DFT results

## InGaZnO4 (amorphous, quench rate = 3 K/ps), In atom (bonded to 6 O at 2.11 to 2.45 Å), no defects, quench #8
LAK on r²SCAN geometries results
remark: such values missed their lab check, which had only other elements; a learned potential made the glass
quadrupole coupling C_Q of ¹¹⁵In: 228 MHz